Langmuir–Hinshelwood step HCl* + O* → OH* + Cl* on the (0001) surface of Ru precovered with 9.8 O per nm², 1.02 nm² cell by r²SCAN+rVV10//rev-vdW-DF2 (remark: the same calculation in rev-vdW-DF2 missed its lab check on clean surfaces' barriers) → ΔE‡ from the separately adsorbed reactants 0.06 eV, reverse activation energy relative to the separately adsorbed products 0.94 eV
reaction Zr(CH3O)* + H* → Zr* + CH3OH* on Al-terminated D023-ZrAl3(110) by optB88-vdW//rev-vdW-DF2 (remark: the same calculation in rev-vdW-DF2 missed its lab check; the saddle is only one stage's, and another may be higher; DFT didn't follow the whole path) → ΔE‡ from the separately adsorbed reactants 2.21 eV
reaction H2* + Cl* → HCl* + H* on Ni/Si-terminated NiSi(010) (axes b < a < c) by RPBE//rev-vdW-DF2 → ΔE‡ from the separately adsorbed reactants 0.83 eV
reaction of adsorbed RhCl(CO)2 with adsorbed BH2 to form adsorbed Rh(CO)2 and BH2Cl on Rh(100) by rev-vdW-DF2 (remark: this method missed its lab check; only an estimate, as no saddle converged; further bonds break past the saddle) → ΔE‡ from the separately adsorbed reactants 1.13 eV